compound & symmetry & system & method & remark & result & experiment \\
\hline
NbAu3 & P4/mmm & - & DFT-PBEsol & - & Debye characteristic temperature from elastic data 222.3 K & - \\
Cs3Sc2AlSb3H3 & R3 & - & DFT-PBEsol & - & elastic tensor component C33 23.37 GPa; elastic tensor component C44 10.53 GPa; Poisson's ratio (Hill) 0.326; longitudinal wave speed cL in a polycrystal 2.929 km/s; polycrystalline transverse sound velocity 1.489 km/s; Debye characteristic temperature from elastic data 158.5 K & - \\
Hf2CS & R-3m & - & DFT-r2SCAN & - & formation energy -1.4 eV per atom & - \\
Zr3Sn & P63/mmc & - & PBEsol+SOC & - & average DOS within approximately ±0.2 eV of the Fermi level 0.858 states/eV per atom & - \\
Pt2Zn2Ge & P-3m1 & - & MS1 & doubtful: the cell isn't fully relaxed & volume 16 Å^3/atom & - \\
Mg3ZnO2S2 & C2 & - & DFT-r2SCAN & - & length of lattice vector a 10.96 Å; unit cell dimension b 5.134 Å; lattice constant c 5.121 Å; mass density 3.026 g/cm^3; mean nearest-neighbour distance 2.079 Å; β (conventional cell) 116.8 ° & - \\
Mg8Cu2AlZn & P422 & +1% uniaxial strain along [001] & DFT (LDA) & - & average DOS within approximately ±0.4 eV of the Fermi level 0.367 states/eV per atom; strain energy per atom 0.239 meV atom⁻¹; σ_uniaxial (tensile > 0) 0.618 GPa & - \\
MoAlB4 & Immm & - & DFT-PBEsol & - & formation energy -0.2 eV per atom & - \\
NiAs-type PtSn & P63/mmc & (0001) in-plane biaxial strain of +1.5%, no out-of-plane cell relaxation & DFT-r2SCAN & without LO-TO splitting & highest-frequency Γ mode without LO–TO splitting 181 cm-1 & - \\
BeTe & P42/mnm & - & DFT-PBEsol & - & polycrystalline transverse sound velocity 2.212 km/s; Debye characteristic temperature from elastic data 258.1 K & - \\
LaLu3O6 & Pmn21 & - & DFT-HSE06 & - & computed Eg (direct) 3.974 eV & - \\
AuCu3 & Pmmm & - & DFT-PBEsol & - & ρ(300 K) 3 μΩ·cm & AuCu3 (ordered L1_2, Pm-3m): resistivity 2.9 μΩ cm (298 K, phonon part only, residual resistivity subtracted) \\
TiCuAg & P63/mmc & - & optB88-vdW & - & average DOS within approximately ±0.4 eV of the Fermi level 0.802 states/eV per atom; ΔH_mix relative to TiCu2 (P6/mmm) and TiAg2 (P6/mmm) 23.29 meV atom⁻¹ & - \\
ScAuAg2 & P4mm & - & SevenNet-0 (machine-learned potential) & - & G_VRH 19.32 GPa; Young's modulus (Voigt–Reuss–Hill average) 54.15 GPa; elastic tensor component C11 116.8 GPa; elastic tensor component C12 90.55 GPa; elastic tensor component C13 86.29 GPa; elastic tensor component C33 89.18 GPa & - \\
MgCN2 & R-3m & uniaxial strain ∥ [0001]: +1% & HSE06+BSE & - & binding energy of the lowest Q = 0 exciton 1.644 eV; index of refraction at 589 nm (excitons included) 1.925 & - \\
Ca3Zn2Ga & P4/mmm & biaxial ε∥ = +1%, (100) plane & rev-vdW-DF2 & - & volume 24 Å^3/atom & - \\